{"formula": "CH2CO on Mo(111)", "xc": "rev-vdW-DF2", "adsorption zero-point energy difference, adsorbed minus free state [eV]": 0.05, "net charge of the adsorbed species by Bader analysis [e]": -1.04, "ΔΦ_ads at an area of 1.2 nm² per adsorbate [eV]": 0.12, "wavenumber of the stiffest harmonic adsorbate mode [1/cm]": 3054}
{"formula": "CH4 on Co/Si-terminated CoSi(100)", "xc": "rev-vdW-DF2", "adsorption zero-point energy difference, adsorbed minus free state [eV]": 0.02, "net charge of the adsorbed species by Bader analysis [e]": 0.00, "ΔΦ_ads at an area of 1.17 nm² per adsorbate [eV]": -0.26, "wavenumber of the stiffest harmonic adsorbate mode [1/cm]": 3081}
{"formula": "Ni(CH2CHCH2)Cp adsorbed on Si-terminated NiSi2(111)", "xc": "rev-vdW-DF2", "adsorption zero-point energy difference, adsorbed minus free state [eV]": 0.02, "net charge of the adsorbed species by Bader analysis [e]": -0.64, "ΔΦ_ads at an area of 1.15 nm² per adsorbate [eV]": -0.74, "wavenumber of the stiffest harmonic adsorbate mode [1/cm]": 3151}
{"formula": "Ni(CH2CHCH2)Cp adsorbed on Ni/Si-terminated NiSi(111)", "xc": "rev-vdW-DF2", "adsorption zero-point energy difference, adsorbed minus free state [eV]": 0.03, "net charge of the adsorbed species by Bader analysis [e]": -0.64, "ΔΦ_ads at an area of 1.16 nm² per adsorbate [eV]": -0.85, "wavenumber of the stiffest harmonic adsorbate mode [1/cm]": 3151}
{"formula": "NO adspecies on the Si termination of CoSi2(111)", "xc": "rev-vdW-DF2", "adsorption zero-point energy difference, adsorbed minus free state [eV]": 0.05, "net charge of the adsorbed species by Bader analysis [e]": -1.57, "ΔΦ_ads at an area of 1.12 nm² per adsorbate [eV]": 0.11, "wavenumber of the stiffest harmonic adsorbate mode [1/cm]": 888}
{"formula": "Al(CH3CH(CH2)CH3)F2 adsorbed on the aluminum-terminated (110) surface of γ-phase TiAl", "xc": "rev-vdW-DF2", "adsorption zero-point energy difference, adsorbed minus free state [eV]": -0.01, "net charge of the adsorbed species by Bader analysis [e]": -1.05, "ΔΦ_ads at an area of 1.37 nm² per adsorbate [eV]": 0.16, "wavenumber of the stiffest harmonic adsorbate mode [1/cm]": 2992}
{"formula": "cyclo-C(CH3)CH2CH2CH2CH adsorbed on Ru(0001)", "xc": "rev-vdW-DF2", "adsorption zero-point energy difference, adsorbed minus free state [eV]": -0.08, "net charge of the adsorbed species by Bader analysis [e]": -0.24, "ΔΦ_ads at an area of 1.02 nm² per adsorbate [eV]": -1.17, "wavenumber of the stiffest harmonic adsorbate mode [1/cm]": 2993}
{"formula": "SiCl2 adsorbed on Si-terminated TaSi2(10-12)", "xc": "rev-vdW-DF2", "adsorption zero-point energy difference, adsorbed minus free state [eV]": 0.04, "net charge of the adsorbed species by Bader analysis [e]": -0.22, "ΔΦ_ads at an area of 1.53 nm² per adsorbate [eV]": 0.14, "wavenumber of the stiffest harmonic adsorbate mode [1/cm]": 516}
{"formula": "Si-terminated TiSi(210) (lattice constants b < c < a) with adsorbed SiI2", "xc": "rev-vdW-DF2", "remark": "a bond is so stretched that an adsorbate may be little more than its pieces", "adsorption zero-point energy difference, adsorbed minus free state [eV]": 0.02, "net charge of the adsorbed species by Bader analysis [e]": -0.85, "ΔΦ_ads at an area of 0.97 nm² per adsorbate [eV]": 0.10, "wavenumber of the stiffest harmonic adsorbate mode [1/cm]": 280}
{"formula": "cyclo[CH2CH2CH2CH2CHCH] adsorbed on the mixed Ru/Si-terminated (110) surface of CsCl-type RuSi", "xc": "rev-vdW-DF2", "adsorption zero-point energy difference, adsorbed minus free state [eV]": 0.01, "net charge of the adsorbed species by Bader analysis [e]": -0.06, "ΔΦ_ads at an area of 0.97 nm² per adsorbate [eV]": -0.88, "wavenumber of the stiffest harmonic adsorbate mode [1/cm]": 3030}
{"formula": "EtCpH adsorbed on Al/Ir-terminated IrAl(110)", "case": "EtCpH: 1-ethylcyclopentadiene", "xc": "rev-vdW-DF2", "adsorption zero-point energy difference, adsorbed minus free state [eV]": 0.04, "net charge of the adsorbed species by Bader analysis [e]": -0.40, "ΔΦ_ads at an area of 1.02 nm² per adsorbate [eV]": -1.04, "wavenumber of the stiffest harmonic adsorbate mode [1/cm]": 3065}
{"formula": "AlF3 adspecies on the Al termination of Al3Ta(110)", "xc": "rev-vdW-DF2", "adsorption zero-point energy difference, adsorbed minus free state [eV]": 0.01, "net charge of the adsorbed species by Bader analysis [e]": -0.92, "ΔΦ_ads at an area of 1.4 nm² per adsorbate [eV]": 0.51, "wavenumber of the stiffest harmonic adsorbate mode [1/cm]": 774}
{"formula": "cyclo-C(CH2)CHCHCHCH adsorbed on Rh(111)", "xc": "rev-vdW-DF2", "adsorption zero-point energy difference, adsorbed minus free state [eV]": 0.01, "net charge of the adsorbed species by Bader analysis [e]": -0.18, "ΔΦ_ads at an area of 1.01 nm² per adsorbate [eV]": -0.95, "wavenumber of the stiffest harmonic adsorbate mode [1/cm]": 3095}
{"formula": "AlHF2 adsorbed on Ir(111)", "xc": "rev-vdW-DF2", "remark": "a bond is so stretched that an adsorbate may be little more than its pieces", "adsorption zero-point energy difference, adsorbed minus free state [eV]": 0.04, "net charge of the adsorbed species by Bader analysis [e]": 0.51, "ΔΦ_ads at an area of 1.03 nm² per adsorbate [eV]": 0.52, "wavenumber of the stiffest harmonic adsorbate mode [1/cm]": 2018}
{"formula": "CH3CH(CH3)OH on Ni(111)", "xc": "rev-vdW-DF2", "adsorption zero-point energy difference, adsorbed minus free state [eV]": 0.02, "net charge of the adsorbed species by Bader analysis [e]": 0.02, "ΔΦ_ads at an area of 0.85 nm² per adsorbate [eV]": -1.07, "wavenumber of the stiffest harmonic adsorbate mode [1/cm]": 3516}
{"formula": "surface ring cyclo[CH(SiH3)CHCHCHCH] on Si-terminated IrSi(011) (in the setting with b < a < c)", "xc": "rev-vdW-DF2", "remark": "some starts fell apart, so it may be short-lived", "adsorption zero-point energy difference, adsorbed minus free state [eV]": 0.03, "net charge of the adsorbed species by Bader analysis [e]": -1.11, "ΔΦ_ads at an area of 1.57 nm² per adsorbate [eV]": -0.24, "wavenumber of the stiffest harmonic adsorbate mode [1/cm]": 3101}
{"formula": "AlF2I adspecies on the Al termination of Al3Ti(110)", "xc": "rev-vdW-DF2", "adsorption zero-point energy difference, adsorbed minus free state [eV]": 0.01, "net charge of the adsorbed species by Bader analysis [e]": -1.20, "ΔΦ_ads at an area of 1.4 nm² per adsorbate [eV]": 0.47, "wavenumber of the stiffest harmonic adsorbate mode [1/cm]": 483}
{"formula": "P(CH3)3* on Al-terminated θ-CuAl2(001)", "xc": "rev-vdW-DF2", "adsorption zero-point energy difference, adsorbed minus free state [eV]": 0.04, "net charge of the adsorbed species by Bader analysis [e]": -0.10, "ΔΦ_ads at an area of 1.46 nm² per adsorbate [eV]": -0.83, "wavenumber of the stiffest harmonic adsorbate mode [1/cm]": 3027}
{"formula": "CH2NH on N/Ti-terminated TiN(100)", "xc": "rev-vdW-DF2", "adsorption zero-point energy difference, adsorbed minus free state [eV]": 0.06, "net charge of the adsorbed species by Bader analysis [e]": -0.16, "ΔΦ_ads at an area of 1.07 nm² per adsorbate [eV]": -0.39, "wavenumber of the stiffest harmonic adsorbate mode [1/cm]": 3353}
{"formula": "ZnCl2 on Co(0001)", "xc": "rev-vdW-DF2", "remark": "some starts fell apart, so it may be short-lived", "adsorption zero-point energy difference, adsorbed minus free state [eV]": 0, "net charge of the adsorbed species by Bader analysis [e]": -0.33, "ΔΦ_ads at an area of 0.85 nm² per adsorbate [eV]": 0.10, "wavenumber of the stiffest harmonic adsorbate mode [1/cm]": 313}
{"formula": "SiBrCl3 adspecies on the Si termination of Mo5Si3(110)", "xc": "rev-vdW-DF2", "adsorption zero-point energy difference, adsorbed minus free state [eV]": 0.02, "net charge of the adsorbed species by Bader analysis [e]": -0.05, "ΔΦ_ads at an area of 1.01 nm² per adsorbate [eV]": -0.13, "wavenumber of the stiffest harmonic adsorbate mode [1/cm]": 587}
{"formula": "CH3CH2CH3 adsorbed on Al/Co-terminated CoAl(110)", "xc": "rev-vdW-DF2", "adsorption zero-point energy difference, adsorbed minus free state [eV]": -0.02, "net charge of the adsorbed species by Bader analysis [e]": -0.03, "ΔΦ_ads at an area of 0.91 nm² per adsorbate [eV]": -0.42, "wavenumber of the stiffest harmonic adsorbate mode [1/cm]": 2994}
{"formula": "HN(CH3)2 adsorbed on Si-terminated C49-TiSi2(021) (axes a < c < b)", "xc": "rev-vdW-DF2", "adsorption zero-point energy difference, adsorbed minus free state [eV]": 0.08, "net charge of the adsorbed species by Bader analysis [e]": 0.01, "ΔΦ_ads at an area of 1.36 nm² per adsorbate [eV]": -0.99, "wavenumber of the stiffest harmonic adsorbate mode [1/cm]": 3289}
{"formula": "CH3NCCH2 on (010)-oriented ScSi with a mixed Sc/Si terminating layer (crystal axes chosen so that c < a < b)", "xc": "rev-vdW-DF2", "adsorption zero-point energy difference, adsorbed minus free state [eV]": 0.02, "net charge of the adsorbed species by Bader analysis [e]": -1.81, "ΔΦ_ads at an area of 1.16 nm² per adsorbate [eV]": -0.02, "wavenumber of the stiffest harmonic adsorbate mode [1/cm]": 3082}
{"formula": "N2 on MnP-type RhSi(011), Si-terminated, in the b < a < c axis setting", "xc": "rev-vdW-DF2", "adsorption zero-point energy difference, adsorbed minus free state [eV]": 0.02, "net charge of the adsorbed species by Bader analysis [e]": -0.03, "ΔΦ_ads at an area of 1.58 nm² per adsorbate [eV]": -0.02, "wavenumber of the stiffest harmonic adsorbate mode [1/cm]": 2345}
{"formula": "SiCl3F adspecies on the Si termination of tetragonal MoSi2(112)", "xc": "rev-vdW-DF2", "adsorption zero-point energy difference, adsorbed minus free state [eV]": 0.02, "net charge of the adsorbed species by Bader analysis [e]": -0.04, "ΔΦ_ads at an area of 1.24 nm² per adsorbate [eV]": 0.07, "wavenumber of the stiffest harmonic adsorbate mode [1/cm]": 898}
{"formula": "SiF3N(CH3)2 adspecies on the Si termination of Mo3Si(110)", "xc": "rev-vdW-DF2", "adsorption zero-point energy difference, adsorbed minus free state [eV]": 0.02, "net charge of the adsorbed species by Bader analysis [e]": -0.02, "ΔΦ_ads at an area of 1.35 nm² per adsorbate [eV]": -0.48, "wavenumber of the stiffest harmonic adsorbate mode [1/cm]": 3022}
{"formula": "O2 on Pt(111)", "xc": "rev-vdW-DF2", "adsorption zero-point energy difference, adsorbed minus free state [eV]": 0.05, "net charge of the adsorbed species by Bader analysis [e]": -0.64, "ΔΦ_ads at an area of 1.29 nm² per adsorbate [eV]": 0.09, "wavenumber of the stiffest harmonic adsorbate mode [1/cm]": 755}
{"formula": "Nb(CH3O)5 adspecies on the Si termination of NbSi2(10-12)", "xc": "rev-vdW-DF2", "adsorption zero-point energy difference, adsorbed minus free state [eV]": 0.08, "net charge of the adsorbed species by Bader analysis [e]": -1.70, "ΔΦ_ads at an area of 2.05 nm² per adsorbate [eV]": -0.97, "wavenumber of the stiffest harmonic adsorbate mode [1/cm]": 3057}
{"formula": "CH3NCCH2 on Al/Ni-terminated NiAl(110)", "xc": "rev-vdW-DF2", "adsorption zero-point energy difference, adsorbed minus free state [eV]": 0.06, "net charge of the adsorbed species by Bader analysis [e]": -1.31, "ΔΦ_ads at an area of 0.94 nm² per adsorbate [eV]": -0.60, "wavenumber of the stiffest harmonic adsorbate mode [1/cm]": 3098}
{"formula": "SiCl2 on Si/Ti-terminated Ti5Si3(0001)", "xc": "rev-vdW-DF2", "remark": "the program warned about an electronic state; some starts fell apart, so it may be short-lived", "adsorption zero-point energy difference, adsorbed minus free state [eV]": 0.04, "net charge of the adsorbed species by Bader analysis [e]": -1.00, "ΔΦ_ads at an area of 1.44 nm² per adsorbate [eV]": 0.20, "wavenumber of the stiffest harmonic adsorbate mode [1/cm]": 392}